Computed values

CuIr4SrBaSb3 (space group I212121) by PBEsol -> E_form -0.4 eV/atom